Computed values

cubic TiBiO₃ (Pm-3m), under 6 GPa pressure | PBE | atomic volume: 12.1 Å^3/atom
monoclinic Mo₃Nb₂ (C2/m), uniaxial [100] strain of +2% | PBEsol | calculated band-gap energy: 0.00 eV
matlockite-type BiOI | r²SCAN | me*: 0.32 m_0
trigonal Hg₃Mg₃Se₂Te₄ (P3m1), using the Cd₃Hg₃Se₂Te₄ cell parameters | PBEsol | VRH shear modulus G: 13.03 GPa | aggregate Young's modulus Y (VRH): 34.99 GPa | elastic modulus C11: 59.79 GPa | elastic modulus C12: 30.07 GPa | elastic modulus C13: 23.20 GPa | elastic modulus C33: 60.93 GPa
trigonal Al₂AsSb (P3m1) | r²SCAN | minimum optical phonon frequency ω_min at the Γ point (imaginary modes negative): 61.79 1/cm
FeB2 (Pnma), -2% biaxial strain in the (010) plane | HSE06 | calculated band-gap energy: 1.16 eV
In2AlGaSb3As (Cm) | r2SCAN+D3(BJ)-ATM | atomic volume: 30.0 Å^3/atom
LiCa2In (Fm-3m) | r²SCAN | near-Fermi-level density of states (DOS, window half-width ≈ 0.2 eV): 0.472 states/eV per atom | average Fermi velocity: 3.755 10⁵ m/s | VRH shear modulus G: 22.03 GPa | aggregate Young's modulus Y (VRH): 52.95 GPa | elastic modulus C11: 46.41 GPa | elastic modulus C12: 21.22 GPa